Relaxed structures from a DFT study of Na on Al's site at the threading screw (c-type) dislocation in AlN (P63mc)

They can include metastable forms and reference structures, such as a clean host or a free molecule. Learned potentials proposed many of the starting structures, and made any amorphous part.

The defect in the dipole's cell (Al335N336Na, charge +2), relaxed in r2SCAN:
672
Lattice="17.0646 -18.8737 2.4891 20.2065 18.8737 -2.4891 0 0 9.9566" pbc="T T T"
N 26.64 11.681 -1.41
N 15.786 14.427 -1.361
N 17.354 11.706 -1.342
N 20.444 11.705 -1.208
N 23.543 11.7 -1.232
N 18.876 14.426 -1.105
N 21.99 14.411 -1.052
Al 14.231 9.891 -1.035
Al 26.67 9.886 -0.86
Al 15.776 12.59 -0.861
Al 15.799 7.224 -0.829
Al 17.341 9.902 -0.776
N 20.422 17.119 -0.806
Al 25.1 7.216 -0.723
Al 20.444 9.898 -0.653
Al 23.552 9.899 -0.682
Al 25.114 12.583 -0.672
Al 17.345 4.505 -0.555
Al 18.893 7.199 -0.646
Al 21.997 7.201 -0.609
Al 18.886 12.599 -0.631
Al 21.999 12.592 -0.575
Al 20.445 4.503 -0.454
Al 23.55 4.511 -0.489
Al 17.314 15.302 -0.524
Al 20.439 15.286 -0.399
Al 18.9 1.808 -0.223
Al 21.997 1.811 -0.202
N 31.134 1.742 -0.058
N 4.909 4.512 -0.113
Al 23.554 -0.879 0.14
Al 1.791 0.885 0.086
Al 4.891 0.886 0.085
Al 35.944 0.872 0.142
N 7.977 4.618 0.089
Al 14.126 -0.927 0.2
Al 7.935 0.93 0.244
N 9.331 2.075 0.167
N 32.789 4.457 0.229
Al 26.68 -0.947 0.324
Al 32.752 0.914 0.252
N 9.598 7.211 0.392
Al 15.774 -3.584 0.496
Al 25.107 -3.583 0.525
Al 6.451 3.599 0.474
N 11.156 9.892 0.53
N 11.067 -4.505 0.603
N 29.796 -4.499 0.645
N 11.159 4.504 0.581
Al 11.062 1.497 0.669
N 29.715 4.45 0.733
Al 12.67 -3.532 0.825
Al 7.978 6.351 0.799
N 12.71 7.203 0.751
Al 26.637 -6.294 0.875
Al 28.179 -3.586 0.876
Al 31.3 3.439 0.923
Al 9.446 3.772 0.874
N 28.195 7.171 0.908
N 14.262 9.892 0.866
N 12.875 1.958 1.036
N 26.636 9.868 1.04
N 15.815 12.594 1.039
N 7.974 -4.487 1.058
N 14.284 4.551 1.093
N 15.819 7.208 1.072
N 17.362 9.9 1.124
Al 11.133 -6.286 1.184
N 9.556 -1.738 1.22
N 26.665 4.448 1.188
Al 11.117 6.301 1.158
N 25.092 7.175 1.175
N 20.449 9.898 1.248
N 23.543 9.893 1.218
N 25.089 12.593 1.23
Al 9.577 -8.99 1.333
Al 29.735 -6.295 1.252
N 4.892 -4.474 1.347
N 17.35 4.471 1.346
Al 29.79 6.267 1.306
N 18.903 7.183 1.255
N 21.998 7.183 1.293
Al 12.673 8.991 1.306
N 18.901 12.613 1.27
N 21.995 12.604 1.325
N 31.163 -1.662 1.371
N 28.253 1.701 1.431
N 20.45 4.472 1.448
N 23.556 4.47 1.413
N 17.346 15.326 1.374
Al 9.564 -3.619 1.512
N 6.419 -1.774 1.525
Al 28.225 8.979 1.484
Al 14.235 11.669 1.451
N 20.446 15.31 1.5
Al 8.016 -6.299 1.557
Al 31.255 -3.616 1.586
N 34.354 -1.715 1.601
N 15.776 1.745 1.58
N 25.105 1.758 1.623
Al 12.704 3.678 1.554
Al 14.236 6.34 1.569
Al 15.79 8.999 1.613
N 3.334 -1.765 1.664
N 18.891 1.766 1.678
N 22.004 1.768 1.701
Al 28.263 3.655 1.744
Al 26.67 6.304 1.678
Al 25.105 8.986 1.733
Al 17.344 11.679 1.737
Al 26.652 11.652 1.672
Al 15.8 14.34 1.731
Al 17.334 6.294 1.813
Al 18.892 8.988 1.798
Al 21.998 8.993 1.842
Al 23.552 11.686 1.845
Al 6.463 -3.607 1.915
Al 15.773 3.603 1.914
Al 20.442 6.294 1.922
Al 23.551 6.297 1.885
Al 20.445 11.689 1.868
N 17.319 -0.933 1.995
N 20.458 -0.924 1.993
N 23.604 -0.925 2.046
N 1.784 0.928 1.987
N 4.892 0.933 1.991
N 35.925 0.938 2.04
Al 25.108 3.606 2.012
Al 18.89 14.385 1.967
Al 21.999 14.381 2.024
Al 3.349 -3.596 2.072
N 14.105 -0.98 2.12
N 7.94 0.942 2.109
Al 18.883 3.599 2.083
Al 21.993 3.602 2.112
Al 7.877 -0.884 2.22
N 26.784 -0.946 2.223
Al 10.668 -0.719 2.201
Al 14.139 0.942 2.186
N 32.717 1.066 2.176
N 18.857 -14.377 2.33
N 18.886 -3.611 2.263
N 22.013 -3.605 2.282
Al 4.885 -0.908 2.332
Al 32.852 -0.807 2.262
Al 29.418 0.572 2.331
Al 17.319 0.907 2.34
Al 20.451 17.07 2.278
N 15.725 -14.386 2.428
N 20.44 -6.29 2.439
N 15.76 -3.622 2.391
N 25.141 -3.606 2.427
Al 1.788 -0.905 2.371
Al 35.946 -0.901 2.376
Al 20.434 0.909 2.382
Al 23.534 0.912 2.396
Al 26.563 0.891 2.355
N 10.972 0.998 2.431
N 6.469 3.625 2.38
N 17.306 -11.693 2.516
N 20.423 -11.675 2.481
N 18.873 -8.989 2.519
N 21.986 -8.968 2.549
N 17.322 -6.303 2.494
N 23.561 -6.286 2.534
N 30.155 -1.152 2.47
N 23.524 -11.637 2.598
N 15.759 -9.012 2.636
N 14.181 -11.701 2.701
N 25.108 -8.977 2.726
N 14.209 -6.346 2.694
N 12.64 -3.686 2.731
Al 15.749 -1.772 2.73
Al 18.884 -1.783 2.67
Al 22.009 -1.781 2.693
Al 3.349 1.786 2.67
N 9.551 3.699 2.734
N 8.024 6.331 2.699
N 26.672 -6.297 2.776
N 28.255 -3.654 2.796
Al 25.143 -1.788 2.818
Al 6.43 1.789 2.769
Al 34.398 1.802 2.801
Al 17.311 -15.296 2.875
Al 20.417 -15.292 2.851
N 12.638 -9.003 2.895
Al 20.441 -4.475 2.915
N 31.25 3.615 2.858
Al 18.874 -12.595 3.031
N 11.072 -11.699 3.017
Al 17.334 -4.482 2.969
Al 23.552 -4.474 3
Al 9.489 1.853 3.039
Al 4.906 4.49 2.962
Al 14.203 -15.306 3.051
Al 15.77 -12.601 3.139
Al 21.971 -12.581 3.074
Al 17.333 -9.9 3.145
Al 20.43 -9.883 3.105
Al 18.886 -7.183 3.071
Al 21.985 -7.17 3.095
N 11.084 -6.308 3.086
Al 28.384 -1.87 3.071
N 11.158 6.28 3.059
Al 23.52 -9.861 3.215
N 9.535 -9 3.231
Al 15.791 -7.211 3.196
N 29.785 -6.3 3.151
Al 14.246 -4.542 3.178
Al 26.646 -4.497 3.246
Al 7.975 4.526 3.22
N 29.735 6.281 3.209
N 12.709 8.974 3.207
Al 14.225 -9.903 3.331
Al 25.086 -7.182 3.265
Al 12.728 -1.961 3.314
Al 32.877 4.513 3.271
Al 12.661 -12.614 3.393
N 9.422 -3.727 3.382
N 28.192 8.979 3.385
N 14.269 11.665 3.351
Al 26.633 -9.878 3.463
Al 12.68 -7.206 3.482
N 7.956 -6.335 3.458
N 31.351 -3.61 3.459
Al 31.381 1.908 3.458
N 12.672 3.524 3.452
N 14.251 6.273 3.464
Al 9.564 7.193 3.463
N 15.811 8.975 3.512
Al 11.124 -9.902 3.637
Al 28.188 -7.197 3.57
N 28.116 3.673 3.584
N 26.621 6.308 3.574
N 25.083 8.988 3.633
Al 11.12 9.88 3.611
N 17.368 11.673 3.637
N 26.632 11.667 3.574
N 15.838 14.336 3.627
Al 11.101 -4.514 3.668
Al 29.752 -4.543 3.738
Al 11.073 4.496 3.679
N 17.352 6.268 3.712
N 18.906 8.976 3.699
N 21.996 8.985 3.742
N 23.544 11.699 3.746
Al 9.568 -7.21 3.845
N 6.424 -3.578 3.825
N 10.964 -1.377 3.797
N 15.791 3.561 3.805
Al 29.778 4.529 3.834
N 20.448 6.274 3.822
N 23.539 6.277 3.784
Al 12.662 7.186 3.841
N 20.451 11.695 3.77
N 25.084 3.576 3.913
Al 14.226 9.871 3.946
N 18.902 14.402 3.867
N 21.998 14.408 3.926
N 3.334 -3.571 3.972
N 29.593 1.123 3.963
N 18.892 3.572 3.981
N 21.991 3.574 4.011
Al 28.222 7.205 3.983
N 7.9 -0.868 4.067
N 32.9 -0.796 4.13
N 14.131 0.864 4.101
Al 14.198 4.484 4.146
Al 15.776 7.186 4.149
Al 26.662 9.879 4.122
Al 15.793 12.539 4.133
Al 7.965 -4.594 4.173
Al 9.285 -2.055 4.204
Al 31.407 -1.891 4.16
N 4.875 -0.875 4.232
N 17.317 0.875 4.233
N 26.564 0.883 4.214
Al 17.34 9.875 4.205
N 20.443 17.108 4.179
N 1.788 -0.875 4.271
N 35.963 -0.871 4.273
N 20.437 0.881 4.28
N 23.533 0.883 4.292
Al 12.463 1.763 4.256
Al 26.617 4.582 4.294
Al 18.884 7.188 4.332
Al 25.092 7.218 4.256
Al 20.443 9.891 4.325
Al 23.55 9.9 4.296
Al 18.894 12.58 4.348
Al 25.114 12.585 4.307
Al 4.897 -4.501 4.424
Al 27.987 2.005 4.389
Al 17.314 4.492 4.421
Al 21.991 7.199 4.371
Al 22.001 12.59 4.404
Al 20.431 4.5 4.524
Al 23.536 4.511 4.489
Al 17.341 15.255 4.452
N 15.816 -1.827 4.626
N 18.911 -1.809 4.569
N 22.033 -1.803 4.592
N 3.376 1.814 4.571
Al 15.71 1.8 4.599
Al 20.449 15.277 4.584
Al 3.344 -1.805 4.75
Al 6.428 -1.807 4.661
N 25.184 -1.802 4.707
Al 34.401 -1.799 4.686
N 6.514 1.812 4.671
Al 18.864 1.806 4.747
N 34.444 1.838 4.691
N 17.302 -15.257 4.775
N 20.42 -15.258 4.752
N 20.459 -4.491 4.817
Al 21.974 1.812 4.783
Al 25.054 1.832 4.752
N 14.184 -15.242 4.946
N 18.874 -12.575 4.932
N 17.342 -4.508 4.869
N 23.587 -4.485 4.904
N 9.696 1.86 4.897
N 4.937 4.505 4.865
N 15.756 -12.575 5.039
N 21.987 -12.564 4.976
N 17.33 -9.896 5.045
N 20.44 -9.877 5.006
N 18.892 -7.192 4.972
N 22.007 -7.176 4.996
N 28.436 -1.776 5.024
N 23.549 -9.864 5.115
N 15.79 -7.234 5.095
N 14.271 -4.619 5.075
N 26.698 -4.498 5.146
N 12.916 -2.077 5.148
Al 17.356 -0.885 5.066
Al 20.456 -0.884 5.068
Al 23.574 -0.88 5.111
Al 1.824 0.889 5.064
Al 4.934 0.884 5.075
Al 36.01 0.891 5.104
N 8.056 4.52 5.111
Al 17.309 -17.085 5.178
N 14.205 -9.892 5.231
N 25.122 -7.186 5.166
Al 14.311 -0.932 5.225
Al 26.727 -0.874 5.206
Al 8.127 0.926 5.175
N 32.88 4.581 5.17
N 12.636 -12.567 5.286
Al 18.897 -3.579 5.342
Al 33.005 0.9 5.335
N 31.526 2.012 5.308
Al 18.873 -14.391 5.407
N 26.668 -9.885 5.363
N 12.649 -7.213 5.385
Al 22.004 -3.576 5.361
N 9.612 7.202 5.361
Al 15.772 -14.387 5.509
N 11.089 -9.899 5.537
N 28.23 -7.204 5.469
Al 20.441 -6.274 5.518
Al 15.797 -3.599 5.458
Al 25.109 -3.573 5.517
Al 6.478 3.584 5.469
N 11.157 9.893 5.509
Al 17.333 -11.694 5.593
Al 20.428 -11.683 5.559
Al 18.886 -8.984 5.596
Al 21.981 -8.97 5.629
Al 17.343 -6.289 5.567
Al 23.545 -6.273 5.612
N 11.088 -4.506 5.568
N 29.805 -4.54 5.625
Al 11.185 -1.501 5.649
N 11.18 4.503 5.573
Al 23.515 -11.664 5.685
Al 15.794 -9.009 5.715
N 9.536 -7.206 5.746
N 29.743 4.517 5.715
N 12.707 7.195 5.738
Al 14.228 -11.686 5.773
Al 25.085 -8.98 5.804
Al 14.27 -6.351 5.787
Al 29.879 1.312 5.797
Al 9.579 3.53 5.798
Al 8.019 6.298 5.771
N 14.258 9.895 5.845
Al 26.642 -6.293 5.852
Al 12.802 -3.773 5.86
Al 28.199 -3.63 5.854
N 28.191 7.202 5.884
Al 12.68 -8.998 5.972
N 9.372 -1.96 6.016
N 31.426 -1.947 6.017
Al 31.428 3.736 5.978
N 14.271 4.486 6.029
N 15.81 7.193 6.045
N 26.643 9.897 6.022
N 15.806 12.601 6.031
Al 11.127 -11.681 6.1
Al 11.13 -6.302 6.15
N 7.961 -4.552 6.078
Al 11.115 6.284 6.149
N 17.357 9.898 6.104
Al 29.737 -6.324 6.236
Al 29.798 -1.265 6.227
N 12.687 1.735 6.196
N 28.168 1.901 6.239
N 26.63 4.531 6.188
N 18.901 7.186 6.233
N 25.084 7.205 6.155
N 20.448 9.9 6.227
N 23.541 9.906 6.197
N 18.9 12.61 6.248
N 25.098 12.608 6.207
Al 9.576 -8.992 6.309
N 4.893 -4.469 6.325
N 17.348 4.478 6.324
Al 29.786 6.316 6.292
N 21.995 7.189 6.272
Al 12.674 8.987 6.286
N 21.996 12.609 6.304
N 17.343 15.308 6.349
N 20.45 4.477 6.426
N 23.55 4.479 6.39
Al 14.226 11.677 6.433
Al 9.541 -3.678 6.538
Al 31.316 -3.706 6.533
N 15.822 1.774 6.504
Al 12.682 3.616 6.484
Al 14.23 6.298 6.523
Al 28.228 9.003 6.464
N 20.442 15.307 6.483
Al 8.009 -6.339 6.559
N 34.392 -1.773 6.584
N 6.47 -1.745 6.558
N 18.904 1.772 6.649
N 25.133 1.776 6.645
Al 28.22 3.688 6.646
Al 15.784 8.992 6.587
N 3.353 -1.763 6.652
N 22.011 1.775 6.682
Al 26.66 6.346 6.664
Al 25.106 9.01 6.713
Al 17.338 11.685 6.716
Al 26.673 11.691 6.651
Al 15.77 14.371 6.7
Al 17.333 6.297 6.791
Al 18.891 8.992 6.777
Al 21.998 8.999 6.82
Al 20.445 11.693 6.847
Al 23.558 11.698 6.823
Al 6.47 -3.602 6.895
Al 15.778 3.608 6.891
Al 20.442 6.298 6.899
Al 23.551 6.307 6.86
Al 18.882 14.384 6.948
N 17.358 -0.932 6.973
N 20.466 -0.922 6.97
N 23.586 -0.919 7.009
N 1.82 0.927 6.965
N 4.94 0.934 6.97
N 36.001 0.928 7.002
Al 25.111 3.627 6.992
Al 22.002 14.387 7.003
N 17.329 -17.054 7.074
Al 3.356 -3.595 7.056
N 14.309 -0.944 7.09
N 26.736 -0.914 7.108
N 8.149 0.979 7.096
Al 18.887 3.603 7.056
Al 21.996 3.607 7.091
N 18.897 -3.611 7.244
Al 8.105 -0.942 7.164
Al 11.577 0.716 7.178
Al 14.366 0.883 7.198
N 33.01 0.861 7.188
Al 20.43 17.074 7.246
N 18.877 -14.372 7.309
N 22.015 -3.604 7.261
Al 32.826 -0.979 7.258
Al 4.923 -0.906 7.315
Al 35.954 -0.911 7.344
N 30.261 0.286 7.271
Al 17.355 0.91 7.314
Al 26.738 0.967 7.263
N 15.761 -14.365 7.409
N 20.446 -6.293 7.419
N 15.781 -3.625 7.364
N 25.135 -3.588 7.414
N 11.277 -1.001 7.41
Al 1.803 -0.906 7.352
Al 20.447 0.911 7.358
Al 23.558 0.918 7.36
N 6.492 3.622 7.365
N 17.321 -11.684 7.494
N 20.437 -11.678 7.461
N 18.882 -8.989 7.498
N 21.996 -8.977 7.529
N 17.331 -6.305 7.47
N 23.564 -6.285 7.512
N 23.55 -11.665 7.582
N 15.77 -9 7.616
Al 3.378 1.786 7.645
N 14.209 -11.662 7.675
N 25.113 -8.981 7.704
N 14.225 -6.331 7.688
N 26.672 -6.293 7.747
N 12.697 -3.701 7.72
N 28.234 -3.602 7.729
Al 18.903 -1.782 7.653
Al 22.01 -1.777 7.67
Al 6.503 1.772 7.705
N 9.609 3.684 7.703
N 8.039 6.343 7.662
Al 20.438 -15.291 7.829
Al 15.818 -1.788 7.751
Al 25.124 -1.748 7.764
Al 34.489 1.764 7.808
N 31.295 3.558 7.825
Al 17.335 -15.289 7.857
N 12.645 -8.988 7.873
Al 17.346 -4.487 7.944
Al 20.447 -4.477 7.895
Al 4.918 4.484 7.943
Al 14.238 -15.273 8.02
Al 18.885 -12.592 8.011
N 11.086 -11.671 8.003
Al 18.892 -7.185 8.05
Al 23.552 -4.47 7.981
Al 12.757 -1.853 8.024
Al 31.439 1.671 8.033
Al 15.784 -12.585 8.116
Al 21.984 -12.589 8.056
Al 17.34 -9.895 8.126
Al 20.437 -9.885 8.084
Al 21.991 -7.175 8.074
N 11.088 -6.281 8.051
N 29.774 -6.284 8.132
N 29.779 -0.951 8.052
Al 8.004 4.54 8.149
N 11.164 6.304 8.051
Al 23.532 -9.878 8.193
N 9.538 -8.975 8.21
Al 15.802 -7.204 8.183
Al 25.088 -7.184 8.244
Al 14.273 -4.525 8.205
Al 26.641 -4.492 8.224
Al 28.081 -1.819 8.209
N 29.741 6.248 8.192
N 12.714 8.992 8.184
Al 14.237 -9.88 8.313
Al 9.52 1.96 8.29
Al 32.889 4.457 8.292
N 14.265 11.688 8.329
Al 12.701 -12.548 8.382
Al 26.635 -9.887 8.441
N 31.316 -3.571 8.443
N 9.572 -3.526 8.437
N 12.825 3.724 8.354
N 14.292 6.331 8.424
Al 9.567 7.201 8.446
N 28.197 8.973 8.364
Al 12.684 -7.192 8.456
N 7.994 -6.274 8.455
N 15.82 9.002 8.486
Al 11.128 -9.879 8.618
Al 28.183 -7.195 8.552
N 28.163 3.595 8.55
Al 11.146 4.512 8.638
N 26.636 6.305 8.561
N 25.089 8.991 8.612
Al 11.123 9.888 8.588
Al 11.172 -4.496 8.665
Al 29.718 -4.512 8.706
N 17.363 6.281 8.693
N 18.905 8.989 8.677
N 21.997 8.989 8.721
Al 9.584 -7.185 8.836
N 6.451 -3.561 8.786
N 11.284 1.375 8.774
N 15.823 3.576 8.801
Al 29.824 4.47 8.795
N 20.454 6.278 8.8
N 23.546 6.279 8.761
Al 12.68 7.206 8.806
N 25.102 3.58 8.892
N 3.345 -3.568 8.954
N 14.348 0.866 9.045
N 18.912 3.574 8.957
N 22.005 3.576 8.99
Al 28.238 7.195 8.967
Al 8.043 -4.484 9.132
N 8.108 -0.865 9.08
Al 14.28 4.593 9.145
Al 9.77 -1.767 9.24
N 32.729 -0.958 9.18
N 4.919 -0.874 9.209
N 35.918 -0.879 9.243
N 17.373 0.876 9.213
N 26.702 0.891 9.186
Al 12.961 2.053 9.179
Al 31.138 -1.879 9.26
N 1.785 -0.879 9.251
N 20.46 0.88 9.258
N 23.557 0.876 9.257
Al 26.644 4.571 9.251
Al 4.922 -4.486 9.4
N 3.339 1.812 9.545
Al 6.526 -1.799 9.578
N 18.887 -1.808 9.555
N 22.018 -1.802 9.574
N 6.432 1.827 9.601
Al 15.817 1.807 9.64
Al 27.961 2.102 9.587
N 20.435 -15.258 9.729
Al 3.364 -1.801 9.719
N 15.742 -1.812 9.653
N 25.139 -1.789 9.68
Al 34.346 -1.811 9.652
Al 25.089 1.814 9.675
N 34.347 1.787 9.709
N 17.317 -15.262 9.758
N 17.319 -4.501 9.848
N 20.449 -4.491 9.796
N 14.199 -15.276 9.922
N 18.876 -12.574 9.911
N 23.576 -4.488 9.882
N 12.559 -1.862 9.881
Na 29.56 0.021 9.923
N 15.756 -12.579 10.016
N 21.992 -12.568 9.956
N 17.322 -9.89 10.026
N 20.438 -9.877 9.985
N 18.883 -7.188 9.951
N 22.003 -7.177 9.974
N 28.188 -1.903 10.021
Al 20.442 -0.885 10.048
N 23.549 -9.864 10.091
N 15.765 -7.207 10.081
N 25.118 -7.19 10.143
N 14.194 -4.522 10.097
N 26.689 -4.525 10.122
Al 17.322 -0.883 10.056
Al 17.342 -17.092 10.16
N 14.199 -9.897 10.213
N 12.642 -12.605 10.284
N 26.67 -9.879 10.342
Al 18.884 -3.579 10.32
Al 21.996 -3.577 10.339
Al 18.881 -14.391 10.386
N 12.635 -7.207 10.355
N 28.231 -7.195 10.45
Al 15.775 -14.394 10.482
Al 20.43 -11.684 10.537
N 11.088 -9.907 10.517
Al 20.436 -6.274 10.496
Al 17.33 -11.693 10.572
Al 18.882 -8.982 10.575
Al 21.98 -8.97 10.605
Al 17.332 -6.282 10.551
Al 23.542 -6.275 10.589
Al 23.522 -11.664 10.655
Al 15.782 -8.996 10.695
N 9.54 -7.199 10.733
Al 14.228 -11.697 10.76
Al 25.083 -8.98 10.781
Al 14.23 -6.3 10.76
Al 12.676 -8.993 10.951
Al 11.129 -11.696 11.079
N 17.28 -17.071 12.063
